Computed values

DFT-PBEsol run on tetragonal TiMo₂Al₂ (P4/mbm, #127), -3.6% (110) biaxial strain finished: density of states within about 0.2 eV of the Fermi level = 0.394 states/eV per atom, energy relative to the unstrained cell = 49.11 meV/atom, mean in-plane stress, positive in tension = -15.07 GPa
hybrid DFT (HSE06) run on monoclinic CuBa₂Fe₂N₃ (C2/c, #15) finished: computed band gap = 1.71 eV
HSE12s run on monoclinic Ru₇In₃ (C2/m, #12) finished: volume = 15.1 Å³ per atom
PET-OMat-S (machine-learned potential) run on tetragonal Pb₂SnMg₂Se₅ (I4mm, #107) finished: lowest optical phonon at the zone centre (negative if imaginary) = -66.09 cm⁻¹